DFT results

Crystal & System & Theory & Remark & Binding energy (positive if bound) relative to 2 separate atoms of interstitial H 7.9 Å into the Si (Fermi level at the VBM of Si) [eV] & Binding energy (positive if bound) relative to 2 separate atoms of interstitial H 7.9 Å into the Si (Fermi level at mid-gap of Si) [eV] & Binding energy (positive if bound) relative to 2 separate atoms of interstitial H 7.9 Å into the Si (Fermi level at the CBM of Si) [eV] \\
\hline
2H-decorated Si vacancy near the HfSiO$_4$/Si(001) interface & 3.1 Å deep in Si, interface 1, top HfSiO$_4$/Si(001) interface & DFT-r2SCAN & one site in one model; includes a wider rearrangement of the stack; the defect moves or rebonds away from this site; not checked against measurements & 2.54 & 3.30 & 3.24 \\